Calculated properties

HSE06 run on Cd5S4Se (Cm), uniaxially strained by +1.5% along [010] finished: volume per atom = 26.3 Å3/atom
MS0 run on LaAuInGa2 (Imm2) finished: volume per atom = 21.8 Å3/atom
PBEsol run on LaScOTe2 (P4/nmm) finished: volume per atom = 25.2 Å3/atom
r2SCAN-L run on NbW3CN3 (Pmm2) finished: volume per atom = 10.5 Å3/atom
mBEEF run on LaCo2Al (R-3m) finished: volume per atom = 19.4 Å3/atom
r²SCAN run on Mg2AgHg3 (R-3m) finished: volume per atom = 21.8 Å3/atom
PBEsol run on Pd5Cd (P2/m) (remark: doubtful: it relaxed to a cell whose proportions differ from the given one's by over 8%) finished: volume per atom = 15.1 Å3/atom
PET-OMat-S (machine-learned potential) run on SnGe2C (R3m) finished: volume per atom = 20.0 Å3/atom
r²SCAN run on ScZr2Al6 (P6/mmm) finished: volume per atom = 18.0 Å3/atom
LDA run on Cd4MgZnSe5Te (Cm), -3% (001) biaxial strain finished: volume per atom = 26.5 Å3/atom
LDA run on Ba3Ga2O6 (I4/mmm) finished: volume per atom = 14.7 Å3/atom
SevenNet-l3i5 (machine-learned potential) run on HgSnSe2 (P4/mmm) finished: volume per atom = 26.1 Å3/atom